Calculated properties

1. HoIr (Pm-3m): rVV10 (remark: 4f moments left out) magnetization M 0.00 μ_B/atom
2. full-Heusler Ni2TiSn: AM05 magnetization M 0.00 μ_B/atom
3. skutterudite EuOs4Sb12: LDA magnetization M 0.37 μ_B/atom [experiment: saturation moment per atom = 0.353 μB (filled skutterudite, single crystal, printed per Eu)]
4. monoclinic KEuPSe4 (P2_1/m): HSE06+D3 (remark: in its own antiferromagnetic order) magnetization M 0.00 μ_B/atom